Calculations on the C_O–C_O complex in m-ZrO2 (defect charge +1, O site with CN = 3, C1 point symmetry) with RPBE at r²SCAN's lattice yield a carbon–carbon bond distance in the defect centre of 1.304 Å.
With HSE06 at r²SCAN's lattice, we obtain for B on C's site next to interstitial C in C in Fd-3m (charge 0, C1 but nearly Cs symmetry) a shortest C–C bond length at the defect of 1.254 Å and a mean B–C distance (defect B to 3 C neighbours) of 1.559 Å.